{"formula": "(110) InPtMg surface", "sg": "F4̄3m, no. 216", "case": "film thickness 11.1 Å", "xc": "mBEEF", "workfunction [eV]": 4.18}
{"formula": "(112̄0) Nb₂Ti₂C₃N surface", "sg": "R3̄m, no. 166", "case": "film thickness 7.7 Å", "xc": "PBEsol", "workfunction [eV]": 3.74}
{"formula": "(010) GeSiCSn surface", "sg": "Pmm2, no. 25", "case": "film thickness 5.6 Å", "xc": "BEEF-vdW", "remark": "doubtful", "workfunction [eV]": 4.79}
{"formula": "Sc3RhIn3Sn2", "sg": "P-62m", "case": "(10-10) surface, 12.7 Å film", "xc": "r2SCAN", "workfunction [eV]": 3.82}
{"formula": "Ir5CuAl4", "sg": "P4/mmm", "case": "(110) surface, 6.3 Å film", "xc": "r2SCAN+rVV10", "workfunction [eV]": 5.16}
{"formula": "(101̄1) In₂Se surface", "sg": "P3̄m1, no. 164", "case": "film thickness 8.9 Å", "xc": "rMS-RPBEl", "workfunction [eV]": 3.61}
{"formula": "(101) SnAu₂ surface", "sg": "I4/mmm, no. 139", "case": "film thickness 13.6 Å", "xc": "HSE06", "workfunction [eV]": 4.36}
{"formula": "(110) Al₄GaY₅ surface", "sg": "P4/mmm, no. 123", "case": "film thickness 5.0 Å", "xc": "LDA", "workfunction [eV]": 3.36}
{"formula": "BaMgCuAs2", "sg": "I-4m2", "case": "(100) surface, 8.4 Å film", "xc": "PBEsol", "workfunction [eV]": 3.50}
{"formula": "Zr2FeIn", "sg": "P4/mmm", "case": "(110) surface, 11.1 Å film", "xc": "LDA", "workfunction [eV]": 4.22}
{"formula": "(010) LaSrO₄ surface", "sg": "Cm, no. 8", "case": "film thickness 4.1 Å", "xc": "HSE06", "workfunction [eV]": 5.02}
{"formula": "(0001) NiCo₂V surface", "sg": "R3̄m, no. 166", "case": "film thickness 17.9 Å", "xc": "PBEsol", "remark": "doubtful", "workfunction [eV]": 5.23}
{"formula": "Ba3Au2Ge4", "case": "(001) film, about 9 Å thick (on the ordered crystal's own axes)", "xc": "HSE06", "workfunction [eV]": 3.28}
{"formula": "(100) In₇Pd₂Ca surface", "sg": "I4/mmm, no. 139", "case": "film thickness 6.9 Å", "xc": "rev-vdW-DF2", "workfunction [eV]": 4.12}
{"formula": "(110) AlLa₂Mg surface", "sg": "P4/mmm, no. 123", "case": "film thickness 10.7 Å", "xc": "TASK", "remark": "doubtful: the cells may differ in a second way, such as a distortion that only some of them made, so their differences needn't come from the stated change", "workfunction [eV]": 2.57}
{"formula": "SnPd₂Er", "case": "(110)-oriented film, ~9 Å thick, outermost Er replaced by Li", "xc": "PBEsol", "workfunction [eV]": 3.84}
{"formula": "(100) MoTa₅ surface", "sg": "C2/m, no. 12", "case": "film thickness 19.6 Å", "xc": "LDA", "workfunction [eV]": 3.42}
{"formula": "AgBa₂Si", "case": "(112̄0)-oriented film, ≈9-Å-thick layer with the outermost Ag substituted by Au, indices in the ordered crystal's lattice basis", "xc": "HSE03", "workfunction [eV]": 2.47}
{"formula": "ZrNb2WN4", "sg": "P3m1", "case": "(11-20) surface, 4.5 Å film", "xc": "HSE06", "workfunction [eV]": 3.86}
{"formula": "(112̄0) AuSrP surface", "sg": "P6̄m2, no. 187", "case": "film thickness 10.6 Å", "xc": "PBEsol", "workfunction [eV]": 3.52}
{"formula": "(110) AuPdTi surface", "sg": "I4mm, no. 107", "case": "film thickness 9.4 Å", "xc": "r2SCAN+SOC", "workfunction [eV]": 4.64}
{"formula": "(0001) GaZn₂Rh surface", "sg": "P6₃/mmc, no. 194", "case": "film thickness 4.0 Å", "xc": "r2SCAN+D3(BJ)", "remark": "doubtful", "workfunction [eV]": 4.09}
{"formula": "Sc2Si3", "sg": "Fdd2", "case": "(100) surface, 9.0 Å film", "xc": "r2SCAN", "workfunction [eV]": 3.57}
{"formula": "Co₂AsTe₂", "case": "atomically thin sheet", "xc": "HSE06", "remark": "doubtful", "workfunction [eV]": 5.00}
{"formula": "(112̄0) Cr₂SbTe₆ surface", "sg": "P3̄1m, no. 162", "case": "film thickness 10.5 Å", "xc": "r2SCAN", "remark": "not the ground state", "workfunction [eV]": 5.26}
{"formula": "Au5CuBi4", "case": "(110) film, about 12 Å thick", "xc": "PBEsol", "workfunction [eV]": 4.34}
{"formula": "(001) Pd₄CaGe₂ surface", "sg": "P4₂/mnm, no. 136", "case": "film thickness 7.7 Å", "xc": "HSE06", "workfunction [eV]": 3.97}
{"formula": "TiNb", "sg": "P4/mmm", "case": "(110) surface, 7.2 Å film", "xc": "r2SCAN", "workfunction [eV]": 4.74}
{"formula": "(100) AlZnPd₂Sr surface", "sg": "I4̄m2, no. 119", "case": "film thickness 4.2 Å", "xc": "r2SCAN+D3(BJ)-ATM", "workfunction [eV]": 3.41}
{"formula": "MnRh2Al3", "sg": "P4/mmm", "case": "(110) surface, 8.3 Å film", "xc": "HSE06", "remark": "doubtful", "workfunction [eV]": 4.84}
{"formula": "(100) PdY₂Ge₂ surface", "sg": "P4/mbm, no. 127", "case": "film thickness 6.8 Å", "xc": "r2SCAN", "workfunction [eV]": 3.46}
{"formula": "Ru2RhNi2Al5", "sg": "P4mm", "case": "(110) surface, 4.2 Å film", "xc": "PBEsol", "workfunction [eV]": 4.83}